tetragonal InY2La (space group P4/mmm, #123); vdW-DF; density of states N(E) averaged over approximately E_F ± 0.2 eV 1.102 states/eV per atom; ⟨v_F⟩ 2.714 10⁵ m/s
hexagonal Ag2Ba (space group P6/mmm, #191); HSEsol; density of states N(E) averaged over approximately E_F ± 0.2 eV 0.384 states/eV per atom; ⟨v_F⟩ 6.040 10⁵ m/s; arithmetic mean of the Voigt and Reuss shear moduli 16.32 GPa; VRH-averaged elastic modulus E 42.53 GPa; second-order elastic constant C11 69.62 GPa; second-order elastic constant C12 39.26 GPa
cubic InSc2Mg (space group Fm-3m, #225); HSE06; density of states N(E) averaged over approximately E_F ± 0.2 eV 0.537 states/eV per atom; ⟨v_F⟩ 3.976 10⁵ m/s
tetragonal AuAgIr2Lu4C2 (space group I4/mmm, #139), shear strain of +1.12% between the [100] and [001] directions; r²SCAN; density of states N(E) averaged over approximately E_F ± 0.2 eV 0.244 states/eV per atom; elastic strain energy 0.335 meV atom⁻¹; shearing stress (τ) 0.528 GPa
CrB-type yttrium monosilicide (space group Cmcm, #63), [100] axis strained uniaxially by -0.8%; LDA; density of states N(E) averaged over approximately E_F ± 0.2 eV 0.545 states/eV per atom; ⟨v_F⟩ 4.220 10⁵ m/s; elastic strain energy 0.622 meV atom⁻¹; uniaxial stress σ (positive in tension) -1.181 GPa
cubic AlWMo2 (space group Fm-3m, #225); r²SCAN; density of states N(E) averaged over approximately E_F ± 0.2 eV 0.817 states/eV per atom; ⟨v_F⟩ 4.513 10⁵ m/s; Drude plasma energy ħω_p averaged over directions 5.592 eV; ρ × λ (directional average) 8.167 10⁻¹⁶ Ω m²
orthorhombic Ni4SrBa (space group Immm, #71); HSE12s (remark: doubtful: the average over energy may be far from the value at the Fermi level itself, and can even change the other way); density of states N(E) averaged over approximately E_F ± 0.2 eV 0.313 states/eV per atom
tetragonal IrSrGe3 (space group I4mm, #107); N12; density of states N(E) averaged over approximately E_F ± 0.2 eV 0.337 states/eV per atom
orthorhombic CuRhIr2 (space group Pmm2, #25); r²SCAN; density of states N(E) averaged over approximately E_F ± 0.2 eV 0.994 states/eV per atom; ⟨v_F⟩ 3.569 10⁵ m/s; Drude plasma energy ħω_p averaged over directions 5.835 eV; ρ × λ (directional average) 7.075 10⁻¹⁶ Ω m²
tetragonal In2GaZr (space group I4/mmm, #139); r²SCAN; density of states N(E) averaged over approximately E_F ± 0.2 eV 0.284 states/eV per atom; ⟨v_F⟩ 7.679 10⁵ m/s
trigonal Sn2GeSi (space group P3m1, #156); rSCAN; density of states N(E) averaged over approximately E_F ± 0.2 eV 0.200 states/eV per atom; ⟨v_F⟩ 4.456 10⁵ m/s
cubic AgPt7 (space group Fm-3m, #225), lattice fixed to that of Pt7Ni; LAK (remark: doubtful); density of states N(E) averaged over approximately E_F ± 0.2 eV 1.217 states/eV per atom
trigonal Pb2GeSSe5 (space group P3m1, #156), lattice fixed to that of Sn2GeSSe5; r²SCAN+rVV10; density of states N(E) averaged over approximately E_F ± 0.2 eV 0.266 states/eV per atom
orthorhombic Cu2Pt3Ge (space group Cmmm, #65), lattice fixed to that of Ni3Cu2Ge; r²SCAN; density of states N(E) averaged over approximately E_F ± 0.2 eV 0.238 states/eV per atom
orthorhombic FeNbHf (space group Imma, #74); r²SCAN; density of states N(E) averaged over approximately E_F ± 0.2 eV 0.771 states/eV per atom
VPd2Pt (space group P4/mmm), -2.4% biaxial strain in the (100) plane; rSCAN; density of states N(E) averaged over approximately E_F ± 0.2 eV 0.837 states/eV per atom; ⟨v_F⟩ 2.951 10⁵ m/s; spin polarization near the Fermi level 73.12 %; maximum spin magnetic moment on a single atom 1.587 μB
tetragonal ZnV2Zr3 (space group P4/mmm, #123); PBEsol (remark: not the ground state; doubtful); density of states N(E) averaged over approximately E_F ± 0.2 eV 1.553 states/eV per atom; arithmetic mean of the Voigt and Reuss shear moduli 31.99 GPa; VRH-averaged elastic modulus E 88.26 GPa; second-order elastic constant C11 158.0 GPa; second-order elastic constant C12 112.0 GPa; second-order elastic constant C13 103.2 GPa
Sr2Pt3Sn (space group R-3m), on the lattice of Sr2Rh3Sn; HSE06; density of states N(E) averaged over approximately E_F ± 0.2 eV 0.385 states/eV per atom
cubic TaSnF6 (space group Fm-3m, #225); mBEEF; density of states N(E) averaged over approximately E_F ± 0.2 eV 1.601 states/eV per atom
In5Sn (space group Cmmm); HSE06 (remark: doubtful); density of states N(E) averaged over approximately E_F ± 0.2 eV 0.361 states/eV per atom
trigonal Zn2MoTa3C2 (space group P3m1, #156); r²SCAN; density of states N(E) averaged over approximately E_F ± 0.2 eV 0.292 states/eV per atom
tetragonal Al2AgZn (space group P4/mmm, #123); HSEsol; density of states N(E) averaged over approximately E_F ± 0.2 eV 0.279 states/eV per atom
monoclinic Al3InN3Sb (space group Pm, #6); LDA; density of states N(E) averaged over approximately E_F ± 0.2 eV 0.176 states/eV per atom
TiPtSSe3 (space group Pm), +1.5% biaxial strain in the (100) plane, other dimensions held; LDA; density of states N(E) averaged over approximately E_F ± 0.2 eV 0.086 states/eV per atom
tetragonal InAu2Y3 (space group P4/mmm, #123), -2% (100) biaxial strain; WC; density of states N(E) averaged over approximately E_F ± 0.2 eV 0.676 states/eV per atom; elastic strain energy 5.316 meV atom⁻¹; mean in-plane stress (negative in compression) -1.849 GPa
ZrHfRu2 (space group P4/mmm); optB88-vdW; density of states N(E) averaged over approximately E_F ± 0.2 eV 0.291 states/eV per atom; ⟨v_F⟩ 4.987 10⁵ m/s
tetragonal CuTaGeSi (space group P4/nmm, #129), lattice fixed to that of HfCuGeSi; HSEsol; density of states N(E) averaged over approximately E_F ± 0.2 eV 0.202 states/eV per atom
trigonal VTaZr2N4 (space group P3m1, #156); LDA (remark: doubtful: the average over energy may be far from the value at the Fermi level itself, and can even change the other way); density of states N(E) averaged over approximately E_F ± 0.2 eV 0.436 states/eV per atom
cubic GaNiPdZr (space group F-43m, #216), lattice fixed to that of ZrPdNiSn; PBEsol; density of states N(E) averaged over approximately E_F ± 0.2 eV 0.770 states/eV per atom; ⟨v_F⟩ 3.567 10⁵ m/s; maximum spin magnetic moment on a single atom 0.000 μB
monoclinic Al7Co (space group P2/m, #10), lattice fixed to that of AgAl7; WC; density of states N(E) averaged over approximately E_F ± 0.2 eV 0.513 states/eV per atom
tetragonal ZnPdMg5 (space group P4/mmm, #123); HISS; density of states N(E) averaged over approximately E_F ± 0.2 eV 0.302 states/eV per atom
cubic NiMoTi2 (space group Fm-3m, #225); LDA; density of states N(E) averaged over approximately E_F ± 0.2 eV 0.536 states/eV per atom; ⟨v_F⟩ 3.540 10⁵ m/s